Crystal  Space group  Theory  Result
NaAgMnTe2  P3m1  r2SCAN+rVV10  enthalpy of formation -0.60 eV per atom
Y₃MgZn₂  P4/mmm  DFT-r2SCAN  mean atomic volume 24.3 Å^3/atom
Li₂CdSn  Fm3̄m  DFT-r2SCAN  absorption cross section per particle volume (C_abs/V) for a small sphere immersed in water, 400 to 700 nm 8.9 μm²/μm³; absorption cross section per particle volume (C_abs/V) for a small sphere immersed in water, 700 to 1350 nm 5.6 μm²/μm³
Gd₇RuI₁₂  R3̄  r2SCAN+rVV10  first-neighbor distance r(Gd–Ru) 2.71 angstrom; first-neighbor distance r(Gd–I) 3.11 angstrom
RbCoNbS₃  P2₁/m  DFT-r2SCAN  Bader volume averaged over Rb sites 26.3 Å3; Bader volume averaged over Co sites 11.6 Å3; Bader volume averaged over Nb sites 12.5 Å3; Bader volume averaged over S sites 26.0 Å3
Mg6AuGa2  P-62m  DFT-r2SCAN  width of the energy range where the principal components of Re ε differ in sign 0.00 eV; mean ε2 over 800–2500 nm (interband only, no Drude term) 55
Sc₆Pt₅Ag  Immm  DFT-r2SCAN  density of states at the Fermi level 0.64 per eV per atom
NaB13C2  Imma  r2SCAN+SOC  SOC-induced valence-band spin splitting 0.00 meV; spin-splitting parameter α of the valence band 0.00 eV Å; conduction-band spin splitting 0.00 meV; conduction-band spin-splitting coefficient α 0.00 eV Å
V₅GaSn₂  I4/mcm  DFT-r2SCAN  occupation n_3d per V atom 4.0; VBM-referenced center of mass of the occupied V 3d partial DOS -1.47 eV; occupation n_4s per Ga atom 1.1; VBM-referenced center of mass of the occupied Ga 4s partial DOS -7.21 eV; occupation n_4p per Ga atom 2.6; VBM-referenced center of mass of the occupied Ga 4p partial DOS -3.32 eV
BaAgScSe₃  P2₁/m  r2SCAN+rVV10  bulk/shear modulus ratio 1.98; longitudinal speed of sound 3.83 km/s; transverse acoustic velocity 2.10 km/s; Debye-averaged speed of sound 2.34 km/s; Debye temperature (Θ_D) 237 K; minimal lattice thermal conductivity (k_min) 0.52 W m-1 K-1
ZrZnGa  P-6m2  DFT-r2SCAN  Fermi-level DOS projected onto Zr 4d orbitals (per eV per Zr atom) 0.82; Fermi-level DOS projected onto Zn 3d orbitals (per eV per Zn atom) 0.018; Fermi-level DOS projected onto Ga 4s orbitals (per eV per Ga atom) 0.009; Fermi-level DOS projected onto Ga 4p orbitals (per eV per Ga atom) 0.13
Pd2CuIn  Pmmn  DFT-r2SCAN  enthalpy of formation -0.43 eV per atom
La₂Mg₅  Ibam  DFT-r2SCAN  real part of the relative permittivity at 633 nm -9.2; imaginary part of the dielectric constant at a wavelength of 633 nm 21
PtPaO₅  C2/c  DFT-r2SCAN  D(E_F) with spin-orbit interaction 0.46 per eV per atom
Cs₂EuP₂O₇  C2/c  DFT-HSE06  calculated smallest direct gap 2.90 eV
Sr3ScBi3  C2/m  r2SCAN+rVV10  mean atoms-in-molecules (AIM) charge on Sr 1.40 e; mean atoms-in-molecules (AIM) charge on Sc 1.49 e; mean atoms-in-molecules (AIM) charge on Bi -1.90 e
Y₂MnIr₄Si₃  P4̄m2  DFT-r2SCAN  enthalpy of formation -1.06 eV per atom
Ba5Rh2Au2  Cmce  DFT-r2SCAN  occupation n_5p per Ba atom 6.0; centroid of the occupied Ba 5p PDOS (E_F = 0) -13.91 eV; occupation n_4d per Rh atom 9.0; centroid of the occupied Rh 4d PDOS (E_F = 0) -1.46 eV; occupation n_5d per Au atom 9.9; centroid of the occupied Au 5d PDOS (E_F = 0) -4.63 eV
Na₃PuV₂S₆  C2/m  DFT-r2SCAN  spontaneous magnetization 0.45 T
Ba₂AgZn₆Ga  C2/m  DFT-r2SCAN  nearest-neighbour spacing d(Zn–Zn) 2.57 angstrom; first-neighbor distance r(Zn–Ga) 2.58 angstrom; first-neighbor distance r(Ag–Zn) 2.66 angstrom; first-neighbor distance r(Ba–Zn) 3.39 angstrom
IrTe2  C2  r2SCAN+rVV10  real part of the relative permittivity at 633 nm 7.0; imaginary part of the dielectric constant at a wavelength of 633 nm 18
Rb₂Ag₂USe₄  C2/m  r2SCAN+rVV10  mean atomic volume 27.8 Å^3/atom
In3ICl2  I4/mmm  DFT-HSE06  calculated smallest direct gap 1.05 eV; calculated band gap with SOC 1.02 eV; calculated direct band gap with SOC 1.02 eV
SrIr  Cmcm  DFT-r2SCAN  mean atomic volume 27.9 Å^3/atom